We ran DFT (r2SCAN) on Ta₄GaSi [P4/mcc, no. 124] and found that its smallest cell that fits AlN(0001) within 2% is 100 Å² and its strain at the best simple match to AlN(0001) is 5.9 %. When Cmcm ZrSi2(010) on P3121 GeO2(10-11), fit 2 is calculated with r²SCAN+rVV10, the shortest distance across is 2.18 Å.